## VAlO₄ in Cmcm, (110) surface, d_slab = 9.1 Å
DFT-PBEsol results
surface energy: 1.41 J/m²

## Ta3W2C5 in Immm, (001) surface, 15.5 Å film
MACE-MPA-0 (machine-learned potential) results
surface energy: 2.30 J/m²

## Ga₅N₂PAs₂ in R3m, (11-20) surface, d_slab = 3.6 Å
PET-OMat-S (machine-learned potential) results
surface energy: 0.16 J/m²

## Cu₂RhTi in I4/mmm, (100) surface, d_slab = 5.3 Å
DFT-r2SCAN results
surface energy: 2.37 J/m²